Simulation summary

- monoclinic YSAt [P2_1/m, no. 11]: DFT (PBEsol) orientationally averaged effective hole mass (harmonic average) 0.585 m_e, VRH shear modulus G 6.79 GPa, VRH-averaged elastic modulus E 17.22 GPa, Poisson's ratio from the Hill-averaged bulk and shear moduli 0.268, speed of sound (longitudinal, polycrystalline) 2.032 km s⁻¹
- CaO2 [C2/c]: PET-MAD-S 1.6 (machine-learned potential) V/N 12.3 Å³ per atom
- CdZnTe2 [Pmc21], +3% shear strain between [100] and [001]: DFT (PBEsol) elastic strain energy 1.282 meV atom⁻¹, shear stress 0.443 GPa
- tetragonal Co2FeSb [I4/mmm, no. 139]: SevenNet-l3i5 (machine-learned potential) VRH shear modulus G 31.77 GPa, VRH-averaged elastic modulus E 89.43 GPa, elastic stiffness constant C11 185.4 GPa, elastic stiffness constant C12 122.1 GPa, elastic stiffness constant C13 162.3 GPa, elastic stiffness constant C33 257.1 GPa
- cubic Pb2CsFrF6 [Fm-3m, no. 225], biaxial ε∥ = -2.4%, (111) plane: r2SCAN meta-GGA V/N 22.3 Å³ per atom
- rhombohedral WTa2B6 [R-3m, no. 166]: r2SCAN meta-GGA (remark: without LO-TO splitting) maximum zone-center phonon frequency (no LO-TO splitting) 862 cm⁻¹
- monoclinic In3Hg3As2PSe3 [Cm, no. 8]: DFT (PBEsol) (remark: without LO-TO splitting) maximum zone-center phonon frequency (no LO-TO splitting) 311 cm⁻¹
- orthorhombic Pd2Co2Sr3BaN2 [Fmmm, no. 69]: DFT-LDA (remark: doubtful: it includes the strain energy of another functional's geometry) formation energy per atom -0.60 eV per atom